Computed values

We ran r2SCAN+U on Al3 Cr1 O8 Zn2 (R-3m) and found that its ΔH_f is -2.80 eV/atom.
When CaV4O6 (P21/m) is calculated with r2SCAN+U, the ΔH_f is -2.54 eV/atom.
When TlBiPo2 (R-3m) is calculated with r2SCAN+rVV10, the ΔH_f is -0.22 eV/atom.
We ran DFT (r2SCAN) on Ba5 Ir2 O9 (P321) and found that its ΔH_f is -2.23 eV/atom.
When Ge1 P2 Se6 (R3) is calculated with r2SCAN+rVV10, the ΔH_f is -0.13 eV/atom.
When Sr2HfS4 (Pbam) is calculated with r2SCAN+rVV10, the ΔH_f is -2.20 eV/atom.
As measured, Zn2SiO4 (R-3) has a formation enthalpy of -1636.7 kJ/mol (298 K). When Zn2SiO4 phase IV is calculated with DFT (r2SCAN), the ΔH_f is -2.22 eV/atom.
When Ag2 Ge1 Mn1 Te4 (I-42m) is calculated with r2SCAN+rVV10, the ΔH_f is -0.16 eV/atom.
We ran DFT (r2SCAN) on Ge1 Hf3 O8 (P-43m) and found that its ΔH_f is -3.30 eV/atom.
We ran DFT (r2SCAN) on As1 Cu3 S2 Se2 (Fmm2) and found that its ΔH_f is -0.23 eV/atom.
When Ba1 Ga2 O14 P4 (P-1) is calculated with DFT (r2SCAN), the ΔH_f is -2.51 eV/atom.
When In2Cr3F8 (P-1) is calculated with r2SCAN+U+rVV10, the ΔH_f is -2.35 eV/atom.
When Ca2 Mo1 O6 Ta1 (C2/m) is calculated with r2SCAN+U, the ΔH_f is -3.07 eV/atom.
When LaInTeO6 (P-31c) is calculated with DFT (r2SCAN), the ΔH_f is -2.15 eV/atom.
As measured, SiO2 (alpha quartz, P3121) has a formation enthalpy of -910.94 kJ/mol. We ran DFT (r2SCAN) on moganite (SiO2) and found that its ΔH_f is -3.02 eV/atom.
We ran DFT (r2SCAN) on Ag3RuO4 (P4122) and found that its ΔH_f is -0.54 eV/atom.
When Na2 O5 Si2 (P21/c) is measured, the formation enthalpy is -2473.6 kJ/mol (monoclinic, 298 K). We ran DFT (r2SCAN) on Na2 O5 Si2 (P21/c) and found that its ΔH_f is -2.73 eV/atom.
We ran r2SCAN+rVV10 on H1 Li1 O3 P1 Tl1 (C2) and found that its ΔH_f is -1.81 eV/atom.
We ran DFT (r2SCAN) on Cu3TeS3Cl (R3m) and found that its ΔH_f is -0.31 eV/atom.
We ran DFT (r2SCAN) on gamma-BaP2O6 and found that its ΔH_f is -2.74 eV/atom.
When HgVO3 (P-1) is calculated with r2SCAN+rVV10, the ΔH_f is -1.91 eV/atom.
We ran r2SCAN+rVV10 on Mn2TiSe6 (C2/m) and found that its ΔH_f is -0.87 eV/atom.
When As2 Ba1 Pd2 (I4/mmm) is calculated with DFT (r2SCAN), the ΔH_f is -0.85 eV/atom.
When Mg2V2O7 (phase not stated) is measured, the formation enthalpy is -2842.2 kJ/mol, or -2.6779 eV/atom (298 K). We ran DFT (r2SCAN) on Mg2V2O7 (C2/c) and found that its ΔH_f is -2.77 eV/atom.